Computed values

1,2,4-triazole adsorbed on amorphous Al2O3 with 7.2 OH per nm², coverage 0.90 per nm², intact | RPBE-D3//r2SCAN+rVV10 (remark: not checked against measurements; one small patch, and a learned potential made the glass; the surface is metastable, as it has a lower form) | adsorption energy (negative if bound) -1.36 eV
AlMe3 adsorbed on Si(100)-(2×1), with one F on each dimer atom, coverage 0.85 per nm², intact | HSE06-D3//r2SCAN+rVV10 (remark: not checked against measurements; counts from the monomer, though the vapour can be largely dimers; at best metastable, as a reacted form is lower in r2SCAN+rVV10) | adsorption energy (negative if bound) -0.61 eV
Al(CH3)2Cl adsorbed on Al/Ir-terminated IrAl(110) | r2SCAN+rVV10//rev-vdW-DF2 (remark: the same calculation in rev-vdW-DF2 missed its lab check) | adsorption energy (negative if bound) -2.20 eV | formation energy (against Al(s), CH4(g), HCl(g) and H2(g)) -1.98 eV
ZnEt2 adsorbed on bare β-Ga2O3(010), coverage 0.73 per nm², intact | HSE06-D3//r2SCAN+rVV10 (remark: not checked against measurements; the surface is metastable, as it has a lower form; at best metastable, as a reacted form is lower in r2SCAN+rVV10) | adsorption energy (negative if bound) -2.42 eV
CO adsorbed on Rh(111) already carrying 4.0 C adatoms per square nanometre, 1.01 nm² cell | RPBE//rev-vdW-DF2 (remark: the same calculation in rev-vdW-DF2 missed its lab check on clean surfaces) | adsorption energy (negative if bound) -1.42 eV | change in adsorption energy from the clean surface (positive if weaker) 0.17 eV
H2S adsorbed on bare Ta(110), coverage 0.81 per nm², intact | rev-vdW-DF2 (remark: the same calculation in r2SCAN+rVV10 missed its lab check; at best metastable, as a reacted form is lower in r2SCAN+rVV10) | adsorption energy (negative if bound) -1.15 eV
CH2CO* on Si-terminated IrSi(011) (setting with b < a < c) | r2SCAN+rVV10//rev-vdW-DF2 (remark: the same calculation in rev-vdW-DF2 missed its lab check) | adsorption energy (negative if bound) -2.45 eV | formation energy (against CH4(g), H2O(g) and H2(g)) 1.83 eV
SiH3Cl on O-precovered Ru(0001) (quarter monolayer, hcp hollows, 2×2 periodicity), coverage 0.99 per nm², intact | RPBE (remark: not checked against measurements; at best metastable, as a reacted form is lower in r2SCAN+rVV10) | adsorption energy (negative if bound) -0.03 eV
CF3COOH adsorbed on amorphous SiO2 with 4.1 F per nm², coverage 0.69 per nm², intact | RPBE-D3//r2SCAN+rVV10 (remark: not checked against measurements; one small patch, and a learned potential made the glass; the surface is metastable, as it has a lower form) | adsorption energy (negative if bound) -0.40 eV
O2 adsorbed on Co/Si-terminated CoSi2(110) | RPBE//rev-vdW-DF2 (remark: the same calculation in rev-vdW-DF2 missed its lab check) | adsorption energy (negative if bound) -2.40 eV | formation energy (against H2O(g) and H2(g)) 2.32 eV
BH2OC(CH3)(CHC(CH3)(O)) adsorbed on Ir(211) | r2SCAN+rVV10//rev-vdW-DF2 (remark: the same calculation in rev-vdW-DF2 missed its lab check; a bond is so stretched that an adsorbate may be little more than its pieces; some starts fell apart, so it may be short-lived) | adsorption energy (negative if bound) -3.25 eV | formation energy (against BH3(g), H2O(g), CH4(g) and H2(g)) 1.00 eV
Mo(C6H6)2 adsorbed on Mo(110), with half a layer of O in threefold hollows (2×1), coverage 0.89 per nm², intact | vdW-DF2 (remark: not checked against measurements; at best metastable, as a reacted form is lower in r2SCAN+rVV10) | adsorption energy (negative if bound) -1.14 eV
InCp adsorbed on hydroxylated wurtzite ZnO(10-10), with 3.0 terminal OH, 3.0 bridging OH and 3.0 H2O per nm², coverage 0.75 per nm², intact | RPBE-D3//r2SCAN+rVV10 (remark: not checked against measurements) | adsorption energy (negative if bound) -0.47 eV
Ti(OiPr)4 adsorbed on hydroxylated monoclinic HfO2(-111), with 2.3 terminal OH and 2.3 bridging OH per nm², coverage 0.57 per nm², intact | RPBE-D3//r2SCAN+rVV10 (remark: not checked against measurements) | adsorption energy (negative if bound) -2.44 eV
SiBr3I adsorbed on Si-terminated tetragonal WSi2(112) | RPBE//rev-vdW-DF2 (remark: the same calculation in rev-vdW-DF2 missed its lab check; an adsorbate has partly split) | adsorption energy (negative if bound) 0.14 eV | formation energy (against HBr(g), SiH4(g), HI(g) and H2(g)) -2.41 eV
adsorbed C6H6 on Si-terminated Mo3Si(110) | rev-vdW-DF2 (remark: this method missed its lab check) | adsorption energy (negative if bound) -0.53 eV | formation energy (against CH4(g) and H2(g)) 5.83 eV
atomic O adsorbed on fluorinated rutile GeO2(110), with 5.6 terminal F and 5.6 bridging F per nm², coverage 0.93 per nm² | HSE06-D3//r2SCAN+rVV10 (remark: not checked against measurements; depends on the slab's thickness) | adsorption energy (negative if bound) -0.33 eV | adsorption energy (against half a free O2 molecule) 2.38 eV
RuCp2 adsorbed on bare Ge(100), with buckled dimers (p(2×2)), coverage 0.78 per nm², intact | RPBE-D3//r2SCAN+rVV10 (remark: the same calculation in r2SCAN+rVV10 missed its lab check; partly dissociated, with a bond stretched by over 18%) | adsorption energy (negative if bound) -0.79 eV
benzene adsorbed on β-Si3N4(0001) with 6.0 NH2 and 6.0 NH per nm², coverage 0.67 per nm², intact | HSE06-D3//r2SCAN+rVV10 (remark: not checked against measurements) | adsorption energy (negative if bound) -0.42 eV
MoOCl4 on NH-covered TiN(111) (θ = 1 ML NH, next-layer N sites), coverage 1.08 per nm², intact | r2SCAN+rVV10 (remark: not checked against measurements; an idealized termination) | adsorption energy (negative if bound) -2.89 eV
benzene adsorbed on bare α-MoO3(010), coverage 0.77 per nm², intact | HSE06-D3//r2SCAN+rVV10 | adsorption energy (negative if bound) -0.36 eV
trimethyl(pyrrolidino)silane adsorbed on bare Cu(111), coverage 0.67 per nm², intact | rev-vdW-DF2 (remark: the same calculation in r2SCAN+rVV10 missed its lab check) | adsorption energy (negative if bound) -0.81 eV
O2 adsorbed on the clean Pt(111) surface, coverage 0.94 per nm², intact | vdW-DF2 (remark: the same calculation in r2SCAN+rVV10 missed its lab check) | adsorption energy (negative if bound) -0.79 eV
dicobalt hexacarbonyl tert-butylacetylene adsorbed on 4H-SiC(0001), with one OH on each top Si atom, coverage 0.56 per nm², intact | rev-vdW-DF2//r2SCAN+rVV10 (remark: not checked against measurements; an idealized termination) | adsorption energy (negative if bound) -0.71 eV
SiF4 on a free-standing MoS2 monolayer, coverage 0.72 per nm², intact | HSE06-D3//r2SCAN+rVV10 (remark: not checked against measurements) | adsorption energy (negative if bound) -0.32 eV
EtI adsorbed on bare W(110), coverage 0.88 per nm², intact | r2SCAN+rVV10 (remark: this method missed its lab check; at best metastable, as a reacted form is lower in r2SCAN+rVV10) | adsorption energy (negative if bound) -1.55 eV
tBuCOOH adsorbed on amorphous Si2N2O with 1.7 NH2, 3.4 OH and 3.4 NH per nm², coverage 0.85 per nm², intact | rev-vdW-DF2//r2SCAN+rVV10 (remark: not checked against measurements; one small patch, and a learned potential made the glass; the surface is metastable, as it has a lower form) | adsorption energy (negative if bound) -1.05 eV
HfCl4 adsorbed at the bare (100) facet of ZrN, coverage 0.73 per nm², intact | r2SCAN+rVV10 (remark: this method missed its lab check) | adsorption energy (negative if bound) -4.91 eV
NH on clean C54-TiSi2(001), coverage 0.64 per nm², intact | rev-vdW-DF2 (remark: not checked against measurements; may include a relaxation of the slab itself; the thin slab distorts; the surface is metastable, as it has a lower form) | adsorption energy (negative if bound) -5.66 eV
NH3 adsorbed on bare hexagonal La2O3(0001), coverage 0.83 per nm², intact | r2SCAN+rVV10 | adsorption energy (negative if bound) -0.68 eV
SiF2 adsorbed on hydroxylated monoclinic ZrO2(-111), with 4.5 bridging OH per nm², coverage 0.75 per nm², intact | ωB97M-V//r2SCAN+rVV10 (remark: not checked against measurements; a bond of the surface opens) | adsorption energy (negative if bound) -2.02 eV
SiMe3Cl adsorbed on bare anatase TiO2(101), coverage 0.86 per nm², intact | HSE06-D3//r2SCAN+rVV10 (remark: not checked against measurements; at best metastable, as a reacted form is lower in r2SCAN+rVV10) | adsorption energy (negative if bound) -0.89 eV